Calculated properties

wurtzite gallium mononitride [P63mc, No. 186], substitutional iron impurity at the gallium site neighboring a substitutional phosphorus impurity at the nitrogen site, lowest-energy structure taken separately for each charge; HSE (remark: not checked against measurements); P_min (q = 0), lowest principal value of the elastic dipole tensor P_ij (P > 0 for expansion): 16.7 eV; middle principal value of the elastic dipole tensor P_ij at q = 0 (positive = expands the crystal): 19.0 eV; largest principal value of the elastic dipole tensor in charge state 0 (positive for lattice expansion): 19.0 eV
sapphire (aluminum(III) oxide), substitutional calcium impurity at the aluminum site neighboring a substitutional yttrium impurity at the aluminum site, lowest-energy structure taken separately for each charge; HSE (remark: not checked against measurements); lowest of the three principal elastic dipole components, charge -1, Fermi level pinned to the VBM (positive = lattice dilation): 21.8 eV; middle eigenvalue of the elastic dipole tensor, charge state -1, E_F at the valence band maximum (positive for lattice expansion): 48.8 eV; largest principal value of the elastic dipole tensor in charge state -1 with the Fermi level at the VBM (positive for lattice expansion): 51.4 eV
baddeleyite (zirconium(IV) oxide), substitutional aluminum impurity at the zirconium site neighboring a substitutional lanthanum impurity at the zirconium site, lowest-energy structure taken separately for each charge; HSE (remark: not checked against measurements); lowest of the three principal elastic dipole components, charge -2, Fermi level pinned to the VBM (positive = lattice dilation): -0.1 eV; middle eigenvalue of the elastic dipole tensor, charge state -2, E_F at the valence band maximum (positive for lattice expansion): 7.1 eV; largest principal value of the elastic dipole tensor in charge state -2 with the Fermi level at the VBM (positive for lattice expansion): 22.7 eV